Computed values

crystal & space group & method & Cr NQCC (absolute value) [MHz] & highest pure quadrupole resonance frequency of chromium [MHz] \\
\hline
C$_{9}$H$_{9}$CrNO$_{7}$ & Cc, #9 & r2SCAN+rVV10 & 13.6 & 6.82 \\